Simulation summary

Task: estimate the harmonic transition-state theory on rev-vdW-DF2 result for the reaction Mo(CH2CHCH2)Cp(CO)2* → Mo(CH2CHCH2)Cp(CO)* + CO* on Mo(110) precovered with 9.1 NH per nm² (1.75 nm² cell) (remark: this method missed its lab check on clean surfaces' barriers; the layer has a lower arrangement that the search missed; may be too fast, as any rise to the separated fragments isn't counted).
Answer: base-10 logarithm of the forward reaction rate constant in s⁻¹ at 200 °C 1.4, base-10 logarithm of the forward reaction rate constant in s⁻¹ at 300 °C 3.5, base-10 logarithm of the forward reaction rate constant in s⁻¹ at 400 °C 5.1 and log10 of the reactive sticking probability at 300 °C, assuming no blocking by the layer 0.0

Task: estimate the harmonic transition-state theory on r²SCAN+rVV10//rev-vdW-DF2 result for the reaction cod* → cyclo[CH2CH2CHCHCH2CHCHCH]* + H* on Pt(111) (cod: 1,5-cyclooctadiene) (remark: the same calculation in rev-vdW-DF2 missed its lab check on barriers).
Answer: base-10 logarithm of the forward reaction rate constant in s⁻¹ at 200 °C 7.1, base-10 logarithm of the forward reaction rate constant in s⁻¹ at 300 °C 8.1, base-10 logarithm of the forward reaction rate constant in s⁻¹ at 400 °C 8.9, log10 of the reverse rate constant in s⁻¹ at 300 °C, per site at unit coverages 2.7 and log10 of the fraction of gas-phase collisions with the surface that lead to reaction at 300 °C 0.0

Q: What does harmonic transition-state theory on optB88-vdW//rev-vdW-DF2 give for the surface reaction Mo(CO)2_ads → Mo(CO)_ads + CO_ads on Mo5Si3(110), Si termination (remark: the same calculation in rev-vdW-DF2 missed its lab check on barriers; only an estimate, as no saddle converged)?
A: The base-10 logarithm of the forward reaction rate constant in s⁻¹ at 200 °C is 5.4, the base-10 logarithm of the forward reaction rate constant in s⁻¹ at 300 °C is 6.7, the base-10 logarithm of the forward reaction rate constant in s⁻¹ at 400 °C is 7.5 and the log10 of the reverse rate constant in s⁻¹ at 300 °C, per site at unit coverages is 7.0.

Task: estimate the harmonic transition-state theory on r²SCAN+rVV10//rev-vdW-DF2 result for the reaction HI* → H* + I* on Ir(111) precovered with 3.1 acac per nm² (1.61 nm² cell, acac: acetylacetonate) (remark: the same calculation in rev-vdW-DF2 missed its lab check on clean surfaces' barriers; the layer has a lower arrangement that the search missed; the barrier may be far too high, as the path may not begin at the reactant's lowest pose; the layer rearranges into a higher form than its reference, and a lower one may exist; the search may have missed a lower arrangement of the layer; the saddle is mainly another motion than the bond's breaking).
Answer: base-10 logarithm of the forward reaction rate constant in s⁻¹ at 200 °C 7.2, base-10 logarithm of the forward reaction rate constant in s⁻¹ at 300 °C 8.0, base-10 logarithm of the forward reaction rate constant in s⁻¹ at 400 °C 8.6 and log10 of the reactive sticking probability at 300 °C, assuming no blocking by the layer -4.1

Q: What does harmonic transition-state theory on rev-vdW-DF2 give for the MoSi2(110) surface step SiI3(a) → SiI2(a) + I(a) (tetragonal phase, Mo/Si-terminated) (remark: this method missed its lab check on barriers)?
A: The base-10 logarithm of the forward reaction rate constant in s⁻¹ at 200 °C is 10.0, the base-10 logarithm of the forward reaction rate constant in s⁻¹ at 300 °C is 10.5, the base-10 logarithm of the forward reaction rate constant in s⁻¹ at 400 °C is 10.9 and the log10 of the reverse rate constant in s⁻¹ at 300 °C, per site at unit coverages is 7.8.

Task: estimate the harmonic transition-state theory on RPBE//rev-vdW-DF2 result for cyclo[C(CH2O)CHCHCHCH]* + O* → cyclo[C(CHO)CHCHCHCH]* + OH* on Rh(100).
Answer: log10 of the forward reaction rate per site in s⁻¹ at unit coverages and 200 °C 2.1, log10 of the forward reaction rate per site in s⁻¹ at unit coverages and 300 °C 4.0, log10 of the forward reaction rate per site in s⁻¹ at unit coverages and 400 °C 5.3 and log10 of the reverse rate constant in s⁻¹ at 300 °C, per site at unit coverages 0.1

Q: What does harmonic transition-state theory on optB88-vdW//rev-vdW-DF2 give for the reaction MoH2(NH3)Cp2* → MoH(NH3)Cp2* + H* on Mo/N-terminated β-Mo2N(001) (remark: the same calculation in rev-vdW-DF2 missed its lab check on barriers; an adsorbate's ring lies on the surface, and has nearly left its metal; the barrier may be far too high, as the path may not begin at the reactant's lowest pose)?
A: The base-10 logarithm of the forward reaction rate constant in s⁻¹ at 200 °C is 6.1, the base-10 logarithm of the forward reaction rate constant in s⁻¹ at 300 °C is 7.6, the base-10 logarithm of the forward reaction rate constant in s⁻¹ at 400 °C is 8.6 and the log10 of the reverse rate constant in s⁻¹ at 300 °C, per site at unit coverages is 8.7.

Task: estimate the harmonic transition-state theory on rev-vdW-DF2 result for cyclo[C(C(CH)(CH3))CHCHC(CH3)(O)CHCH](ads) + O(ads) → cyclo[C(C(CH)(CH3))CCHC(CH3)(O)CHCH](ads) + OH(ads) on Ru(10-11) (remark: this method missed its lab check on barriers).
Answer: log10 of the forward reaction rate per site in s⁻¹ at unit coverages and 200 °C -2.8, log10 of the forward reaction rate per site in s⁻¹ at unit coverages and 300 °C 0.1 and log10 of the forward reaction rate per site in s⁻¹ at unit coverages and 400 °C 2.1

Task: estimate the harmonic transition-state theory on r²SCAN+rVV10//rev-vdW-DF2 result for CH3CHI(a) → CH2CHI(a) + H(a) on the Cu(111) facet (remark: the same calculation in rev-vdW-DF2 missed its lab check on barriers; only an estimate, as no saddle converged; further bonds break past the saddle).
Answer: base-10 logarithm of the forward reaction rate constant in s⁻¹ at 200 °C -0.1, base-10 logarithm of the forward reaction rate constant in s⁻¹ at 300 °C 2.1, base-10 logarithm of the forward reaction rate constant in s⁻¹ at 400 °C 3.7 and log10 of the reverse rate constant in s⁻¹ at 300 °C, per site at unit coverages 6.5

Q: What does harmonic transition-state theory on rev-vdW-DF2 give for the reaction Ti(N(CH3)2)3(Cp)* → Ti(N(CH3)2)2(Cp)* + N(CH3)2* on N/Ti-terminated TiN(100) (remark: this method missed its lab check on barriers)?
A: The base-10 logarithm of the forward reaction rate constant in s⁻¹ at 200 °C is 0.5, the base-10 logarithm of the forward reaction rate constant in s⁻¹ at 300 °C is 2.7 and the base-10 logarithm of the forward reaction rate constant in s⁻¹ at 400 °C is 4.2.

Task: estimate the harmonic transition-state theory on RPBE//rev-vdW-DF2 result for splitting of chemisorbed NH3 into adsorbed NH2 and a hydrogen adatom on Al-terminated Ni2Al3(10-11).
Answer: base-10 logarithm of the forward reaction rate constant in s⁻¹ at 200 °C 5.0, base-10 logarithm of the forward reaction rate constant in s⁻¹ at 300 °C 6.3, base-10 logarithm of the forward reaction rate constant in s⁻¹ at 400 °C 7.2, log10 of the reverse rate constant in s⁻¹ at 300 °C, per site at unit coverages -1.7 and log10 of the fraction of gas-phase collisions with the surface that lead to reaction at 300 °C -2.9

Q: What does harmonic transition-state theory on optB88-vdW//rev-vdW-DF2 give for the reaction Ti(CH3CH(CH3)O)2* → Ti(CH3CH(CH3)O)(CH3C(CH3)O)* + H* on Si/Ti-terminated Ti5Si3(0001) (remark: the same calculation in rev-vdW-DF2 missed its lab check on barriers; the program warned about an electronic state)?
A: The base-10 logarithm of the forward reaction rate constant in s⁻¹ at 200 °C is 10.1, the base-10 logarithm of the forward reaction rate constant in s⁻¹ at 300 °C is 10.5, the base-10 logarithm of the forward reaction rate constant in s⁻¹ at 400 °C is 10.9 and the log10 of the reverse rate constant in s⁻¹ at 300 °C, per site at unit coverages is 0.8.

Q: What does harmonic transition-state theory on RPBE//rev-vdW-DF2 give for WOCl4* → WCl4* + O* on I-precovered, Si-terminated tetragonal WSi2(112) (5.6 I/nm²) (1.24 nm² cell) (remark: the surface itself rearranges; the layer rearranges into a higher form than its reference, and a lower one may exist; the layer has a lower arrangement that the search missed; the barrier may be too high, as the path starts above the reactants' lowest state; may include a further rebuilding of the surface; may be too fast, as any rise to the separated fragments isn't counted; the reactant is unbound in this method, so this means little)?
A: The base-10 logarithm of the forward reaction rate constant in s⁻¹ at 200 °C is 2.4, the base-10 logarithm of the forward reaction rate constant in s⁻¹ at 300 °C is 4.2 and the base-10 logarithm of the forward reaction rate constant in s⁻¹ at 400 °C is 5.4.

Task: estimate the harmonic transition-state theory on optB88-vdW//rev-vdW-DF2 result for the reaction Si2H6* → 2 SiH3* on Si-terminated CoSi2(111) precovered with 1.3 iPr-amd per nm² (1.49 nm² cell, iPr-amd: N,N'-diisopropylacetamidinate) (remark: the same calculation in rev-vdW-DF2 missed its lab check on clean surfaces' barriers).
Answer: base-10 logarithm of the forward reaction rate constant in s⁻¹ at 200 °C -1.6, base-10 logarithm of the forward reaction rate constant in s⁻¹ at 300 °C 0.6, base-10 logarithm of the forward reaction rate constant in s⁻¹ at 400 °C 2.1, log10 of the reverse rate constant in s⁻¹ at 300 °C, per site at unit coverages -5.8 and log10 of the reactive sticking probability at 300 °C, assuming no blocking by the layer -10.9

Q: What does harmonic transition-state theory on r²SCAN+rVV10//rev-vdW-DF2 give for the cleavage of CF2C(O)CHC(CF3)O* into CF3C(O)CHC(CF)O* and F* on Al/Cu-terminated η2-CuAl(001) (setting with b shortest and a longest) (remark: the same calculation in rev-vdW-DF2 missed its lab check on barriers; no saddle, as the path falls straight to the products)?
A: The base-10 logarithm of the forward reaction rate constant in s⁻¹ at 200 °C is 12.0, the base-10 logarithm of the forward reaction rate constant in s⁻¹ at 300 °C is 12.1, the base-10 logarithm of the forward reaction rate constant in s⁻¹ at 400 °C is 12.2 and the log10 of the reverse rate constant in s⁻¹ at 300 °C, per site at unit coverages is -3.8.

Task: estimate the harmonic transition-state theory on rev-vdW-DF2 result for the surface reaction AlH(CH3)2(a) → AlH(CH3)(a) + CH3(a) on Al-terminated θ-CuAl2(001) in the presence of preadsorbed I (6.8 atoms nm⁻²) (1.46 nm² cell) (remark: this method missed its lab check on clean surfaces' barriers; the surface itself rearranges; an adsorbed state may be short-lived).
Answer: base-10 logarithm of the forward reaction rate constant in s⁻¹ at 200 °C 1.9, base-10 logarithm of the forward reaction rate constant in s⁻¹ at 300 °C 3.7 and base-10 logarithm of the forward reaction rate constant in s⁻¹ at 400 °C 4.9

Task: estimate the harmonic transition-state theory on optB88-vdW//rev-vdW-DF2 result for dissociation of adsorbed Zr(C2H5)F3 into adsorbed ZrF3 and C2H5 on the Al-terminated (110) surface of D0₂₃ ZrAl3 (remark: the same calculation in rev-vdW-DF2 missed its lab check on barriers).
Answer: base-10 logarithm of the forward reaction rate constant in s⁻¹ at 200 °C 3.8, base-10 logarithm of the forward reaction rate constant in s⁻¹ at 300 °C 5.6, base-10 logarithm of the forward reaction rate constant in s⁻¹ at 400 °C 6.8 and log10 of the reverse rate constant in s⁻¹ at 300 °C, per site at unit coverages 8.8

Q: What does harmonic transition-state theory on optB88-vdW//rev-vdW-DF2 give for the bond-breaking step that turns adsorbed Hf(NH3)Cl3 into adsorbed Hf(NH3)Cl2 plus chlorine adatom on Hf/N-terminated HfN(100) (remark: the same calculation in rev-vdW-DF2 missed its lab check on barriers)?
A: The base-10 logarithm of the forward reaction rate constant in s⁻¹ at 200 °C is 8.2, the base-10 logarithm of the forward reaction rate constant in s⁻¹ at 300 °C is 8.9, the base-10 logarithm of the forward reaction rate constant in s⁻¹ at 400 °C is 9.4 and the log10 of the reverse rate constant in s⁻¹ at 300 °C, per site at unit coverages is 8.4.

Task: estimate the harmonic transition-state theory on rev-vdW-DF2 result for SiH2I2* → SiHI2* + H* on Cl-precovered Ni/Si-terminated NiSi(111) (6.9 Cl/nm²) (1.16 nm² cell) (remark: this method missed its lab check on clean surfaces' barriers; it may split as it lands).
Answer: base-10 logarithm of the forward reaction rate constant in s⁻¹ at 200 °C 4.7, base-10 logarithm of the forward reaction rate constant in s⁻¹ at 300 °C 6.1 and base-10 logarithm of the forward reaction rate constant in s⁻¹ at 400 °C 7.1

Task: estimate the harmonic transition-state theory on r²SCAN+rVV10//rev-vdW-DF2 result for scission of surface-bound Al(C2H5)3I into surface-bound Al(C2H5)2I and C2H5 on the Al/Sc termination of Al3Sc(111) (remark: the same calculation in rev-vdW-DF2 missed its lab check on barriers; the barrier may be far too high, as the top wasn't joined to the reactant; no saddle, as the path falls straight to the products).
Answer: base-10 logarithm of the forward reaction rate constant in s⁻¹ at 200 °C 6.8, base-10 logarithm of the forward reaction rate constant in s⁻¹ at 300 °C 7.6 and base-10 logarithm of the forward reaction rate constant in s⁻¹ at 400 °C 8.1

Task: estimate the harmonic transition-state theory on r²SCAN+rVV10//rev-vdW-DF2 result for H loss from Ta(CH3)* to give Ta(CH2)* and H* on the N-terminated (10-11) facet of epsilon-TaN (remark: the same calculation in rev-vdW-DF2 missed its lab check on barriers).
Answer: base-10 logarithm of the forward reaction rate constant in s⁻¹ at 200 °C 7.2, base-10 logarithm of the forward reaction rate constant in s⁻¹ at 300 °C 7.9, base-10 logarithm of the forward reaction rate constant in s⁻¹ at 400 °C 8.4 and log10 of the reverse rate constant in s⁻¹ at 300 °C, per site at unit coverages 3.6

Q: What does harmonic transition-state theory on r²SCAN+rVV10//rev-vdW-DF2 give for the elementary step Si3H8* → SiH3SiHSiH3* + H* on the Si termination of NiSi2(111) at 8.7 nm⁻² Cl precoverage (1.15 nm² cell) (remark: the same calculation in rev-vdW-DF2 missed its lab check on clean surfaces' barriers; the surface itself rearranges)?
A: The base-10 logarithm of the forward reaction rate constant in s⁻¹ at 200 °C is -7.4, the base-10 logarithm of the forward reaction rate constant in s⁻¹ at 300 °C is -4.1, the base-10 logarithm of the forward reaction rate constant in s⁻¹ at 400 °C is -1.7, the log10 of the reverse rate constant in s⁻¹ at 300 °C, per site at unit coverages is 5.7 and the log10 of the reactive sticking probability at 300 °C, assuming no blocking by the layer is -17.4.

Q: What does harmonic transition-state theory on rev-vdW-DF2 give for the reaction Al(CH3)2Cl* → Al(CH3)2* + Cl* on Al/Ni-terminated NiAl(110) precovered with 2.4 dmap per nm² (1.64 nm² cell, dmap: 1-dimethylamino-2-propoxide) (remark: this method missed its lab check on clean surfaces' barriers; the layer has a lower arrangement that the search missed; may be too fast, as any rise to the separated fragments isn't counted)?
A: The base-10 logarithm of the forward reaction rate constant in s⁻¹ at 200 °C is 10.1, the base-10 logarithm of the forward reaction rate constant in s⁻¹ at 300 °C is 10.5 and the base-10 logarithm of the forward reaction rate constant in s⁻¹ at 400 °C is 10.9.

Task: estimate the harmonic transition-state theory on RPBE//rev-vdW-DF2 result for the elementary step SiH3Cl* → SiH3* + Cl* on the Si termination of NbSi2(10-12) at 6.5 nm⁻² Br precoverage (1.53 nm² cell) (remark: the surface itself rearranges; only an estimate, as no saddle converged; the reactant is unbound in this method, so this means little).
Answer: base-10 logarithm of the forward reaction rate constant in s⁻¹ at 200 °C -6.0, base-10 logarithm of the forward reaction rate constant in s⁻¹ at 300 °C -3.2 and base-10 logarithm of the forward reaction rate constant in s⁻¹ at 400 °C -1.1